{"formula": "substitutional Mo on the Al sublattice at the Σ5 (310)/[001] STGB in θ-CuAl₂", "case": "one solute atom per 0.91 nm²", "xc": "r²SCAN", "remark": "not checked against measurements", "segregation energy from a substitutional site in bulk CuAl2 (negative if bound) (most stable site) [eV]": -0.56}
{"formula": "θ-CuAl₂(001) (Al-terminated)/WC-type TaN(0001) (N-terminated) CSL interface with Mn in place of Cu", "case": "one solute atom per 1.08 nm², matched at 3:15 surface cells, rotated by 15°, TaN strained by 0.1% and -3.7%", "xc": "GGA-PBEsol", "remark": "not checked against measurements; an idealized interface, with no sites tried inside the TaN", "segregation energy from a substitutional site in bulk CuAl2 (negative if bound) (most stable site) [eV]": -0.20}
{"formula": "W_Cu substitutional defect at the coincidence interface of θ-CuAl₂(001) terminated by Al and two graphene layers", "case": "one solute atom per 1.08 nm², matched at 3:20 surface cells, rotated by 15°, graphene strained by 3.5% and -0.4%", "xc": "rev-vdW-DF2", "remark": "not checked against measurements; an idealized interface, with no sites tried inside the graphene", "segregation energy from a substitutional site in bulk CuAl2 (negative if bound) (most stable site) [eV]": -0.05}
{"formula": "Ru substituting for Al at the coincidence interface of Al-terminated θ-CuAl2(001) with Ti(0001)", "case": "one solute atom per 1.08 nm², matched at 3:15 surface cells, rotated by 15°, Ti strained by 0.1% and -3.6%", "xc": "RPBE", "remark": "not checked against measurements; an idealized interface, with no sites tried inside the Ti; the partner has distorted; the interface was relaxed in a higher electronic state", "segregation energy from a substitutional site in bulk CuAl2 (negative if bound) (most stable site) [eV]": -1.07}